{"compound": "*SiICH3 → *CH3 + *SiI on the Si-terminated (112) facet of tetragonal-phase MoSi2", "method": "optB88-vdW//rev-vdW-DF2", "remark": "not checked against measurements; the surface itself rearranges", "surface reaction energy ΔE, each adsorbate in its own cell [eV]": -0.08}
{"compound": "amorphous-phase TiSi2O6", "system": "reaction Ti-O + H2O → Ti-OH + H-O of one molecule with one Ti-O bond, mean over 3 typical bonds", "method": "r2SCAN on r2SCAN+rVV10 geometries", "remark": "the same calculation in r2SCAN+rVV10 missed its lab check on reaction energies; a learned potential made the glass; the search is unsure in glasses with a metal; at some sites the attacked bond doesn't fully break", "E(product) − E(empty glass) − E(free molecule) [eV]": 0.17}
{"compound": "Si(110), with one H on each top Si atom", "system": "etch step (*Si)(*SiH)SiH2 + H(g) → (*Si)SiH3 + *SiH• (H• breaking the Si-Si chain bond; once the site has reacted with 1 H2), 1.25 nm² cell", "method": "HSE06-D3(BJ)//r2SCAN+rVV10 with a ωB97M-V cluster correction", "remark": "not checked against measurements; other bonds change too", "ΔE (separated reactants → product) [eV]": -0.11}
{"compound": "borosilicate glass with four B to 15 Si (modelled as Si30B8O72)", "system": "reaction Si-O + HF → Si-F + H-O of one molecule with one Si-O bond, at one 1.61 Å bond picked as typical, with the attacked Si bonded to 4 O, and the leaving O to 2 Si at an angle of 148° to the bond", "method": "r2SCAN+rVV10", "remark": "this method missed its lab check on reaction energies; the glass is a bond-switching model", "E(product) − E(empty glass) − E(free molecule) [eV]": 0.17}
{"compound": "decomposition of surface-bound CH3C(CH2)OH to surface-bound CH3C(CH)OH and hydrogen adatom on Ru(0001)", "method": "rev-vdW-DF2", "remark": "not checked against measurements", "surface reaction energy ΔE, each adsorbate in its own cell [eV]": -0.41}
{"compound": "reaction Ti(N(CH3)2)2Cl2* → Ti(CH3NCH2)(N(CH3)2)Cl2* + H* on Al-terminated γ-TiAl(110)", "method": "RPBE//rev-vdW-DF2", "remark": "this method puts whole depositions too far uphill", "surface reaction energy ΔE, each adsorbate in its own cell [eV]": 0.30}
{"compound": "reaction C5H6* → C5H5* + H* on the Si-terminated NiSi2(111) surface", "method": "optB88-vdW//rev-vdW-DF2", "remark": "not checked against measurements", "surface reaction energy ΔE, each adsorbate in its own cell [eV]": 0.31}
{"compound": "NH3 + O → NH2 + OH reaction with all species adsorbed on Co(0001)", "method": "rev-vdW-DF2", "remark": "not checked against measurements", "surface reaction energy ΔE, each adsorbate in its own cell [eV]": 0.24}
{"compound": "bare TiN(100)", "system": "reaction [C2H3O2]* + Zr(NMe2)4 → NMe2* + [C2H3O2]Zr(NMe2)3* (Zr(NMe2)4 = tetrakis(dimethylamido)zirconium) at a full inhibitor layer of acetic acid (bound by AcOH → C2H3O2* + ½ H2; 5.6 per nm²), 1.78 nm² cell", "method": "rev-vdW-DF2//r2SCAN+rVV10", "remark": "not checked against measurements", "ΔE_rxn (separated reactants → adsorbed products) [eV]": 0.72}
{"compound": "bare Mo(110)", "system": "reaction HfCp(OMe)3 → Hf(C5H5)(OMe)2* + OMe* (HfCp(OMe)3 = (cyclopentadienyl)trimethoxohafnium), 1.12 nm² cell", "method": "r2SCAN+rVV10", "remark": "not checked against measurements", "reaction energy from the separated reactants to the adsorbed products, with the surface annealed [eV]": -3.52}
{"compound": "the reaction Al(acac)* → Al* + acac* on Al/Ni-terminated NiAl(110)", "system": "acac: acetylacetonate", "method": "optB88-vdW//rev-vdW-DF2", "remark": "this method puts whole depositions too far uphill", "surface reaction energy ΔE, each adsorbate in its own cell [eV]": 1.43}
{"compound": "bare amorphous Al2O3", "system": "reaction HfCl4 → HfCl3* + Cl* at a full inhibitor layer of (dimethylamino)trimethylsilane (bound by SiMe3(NMe2) → SiC4H12N* + CH3*; 0.9 per nm²), 1.11 nm² cell", "method": "optB88-vdW//r2SCAN+rVV10", "remark": "not checked against measurements; in the adsorbed product the ligand only bridges to the surface; one patch of a glass that a learned potential made", "ΔE_rxn (separated reactants → adsorbed products) [eV]": -1.81}
{"compound": "elementary step CNH2* + * → CNH* + H* on C54-TiSi2(111) with Si termination", "method": "RPBE//rev-vdW-DF2", "remark": "not checked against measurements; the surface itself rearranges", "surface reaction energy ΔE, each adsorbate in its own cell [eV]": 0.29}
{"compound": "the reaction CO* → C* + O* on Si-terminated PtSi(011) (axes b < a < c)", "method": "optB88-vdW//rev-vdW-DF2", "remark": "not checked against measurements; the surface itself rearranges", "surface reaction energy ΔE, each adsorbate in its own cell [eV]": 0.82}
{"compound": "CH3 + O → CH2 + OH reaction with all species adsorbed on Pt(111)", "method": "RPBE//rev-vdW-DF2", "remark": "not checked against measurements", "surface reaction energy ΔE, each adsorbate in its own cell [eV]": 0.17}
{"compound": "the reaction Ni(cyclo[CCHCHCHCH])(NO)* → Ni(NO)* + cyclo[CCHCHCHCH]* on Ni/Si-terminated NiSi(111)", "method": "RPBE//rev-vdW-DF2", "remark": "this method puts whole depositions too far uphill", "surface reaction energy ΔE, each adsorbate in its own cell [eV]": -0.55}